First-principles data

Crystal, Space group, System, Theory, Remark, Result
"Mo(110)-(2×1)-O (θ = 1/2, 3-fold hollow sites)", -, "surface O atom (bonded to 3 Mo, and to Al of the adsorbate; 0.2 Å above the adsorbate-free surface's top heavy atom; one of 2 alike) beside reacted AlEt3 (split into C4H10Al (on O) and C2H5 (on Mo)), coverage 0.89 per nm²", r²SCAN+rVV10, other products may be lower, shortest O–Mo bond 2.09 Å; longest O–Mo bond length 2.23 Å; O–Al(ads) bond length 1.87 Å
InGaZnO4, P2/m, "W on In's site next to interstitial O, Ga and Zn ordered in rows, charge +3, C1 symmetry", RPBE at r²SCAN's lattice, further local modes may be missing, O–O bond length at the defect 1.438 Å